DFT results

According to DFT (r2SCAN), cleavage through a sheet of Pt on Mo sites in the (100) plane of Mo (space group Im-3m) (2.52 Pt per nm² or 1 per 4 primitive cells of the plane, neutral cell, cut between atomic planes 1.58 Å apart, with Pt on the relaxed surface after cleaving) (remark: r2SCAN probably overstates the clean faces' magnetism) has an E_vac − E_F (of the face with Pt) of 3.9 eV.
According to DFT-PBEsol, a triangular 15-atom Ti island on the (0001) surface of Ti (space group P63/mmc) (unreconstructed, one layer high on the crystal's own sites, 6×6 cell, bounded by A steps (square microfacets)) has an E_vac − E_F of 3.7 eV.
At the DFT (r2SCAN) level, TaN(10-10) surface (space group P-62m) (ε-phase structure, 18.0 Å slab, relaxed in the 1×1 cell, cut between atomic planes 1.50 Å apart, with Ta and N outermost on one side and Ta on the other) (remark: r2SCAN probably overstates the clean faces' magnetism; may depend on the slab's thickness) shows an E_vac − E_F (on the side cut with Ta and N outermost) of 4.5 eV and an E_vac − E_F (on the side cut with Ta outermost) of 4.2 eV.
At the r2SCAN+rVV10 on rescaled PBEsol geometries level, the (5 5 -1) surface of Rh (space group Fm-3m) (unreconstructed, vicinal to (110)) (remark: not checked against measurements; run without spin, though a magnetic state lies lower) shows an E_vac − E_F of 4.7 eV.